## monoclinic ZrO2 (space group P21/c), Cl on O's site next to interstitial O, charge -2, spin 1/2, on the O site with 3 Zr at a mean 2.09 Å, about C1 symmetry, nucleus: Zr with 7 O at 2.06 to 2.28 Å, 3.15 Å from the atom with the most spin
PBEsol on HSE06 geometries results
remark: not checked against measurements
quadrupolar coupling constant of ⁹¹Zr: -12.0 MHz

## ordered Hf$_{0.5}$Zr$_{0.5}$O$_2$ (space group Pc, No. 7), Mg at the Hf position complexed with an O vacancy, polar orthorhombic phase, Hf and Zr in alternate (001) planes, charge +1, spin 1/2, on the O site with 2 Hf and 1 Zr at a mean 2.11 Å, about C1 symmetry, nucleus: Zr with 7 O at 2.10 to 2.22 Å, 2.15 Å from the atom with the most spin
r2SCAN on HSE06 geometries results
remark: this charge is never the stable one
quadrupolar coupling constant of ⁹¹Zr: 13.0 MHz
∫(ρ↑ − ρ↓) dV over the atom's Voronoi cell: -0.014 electrons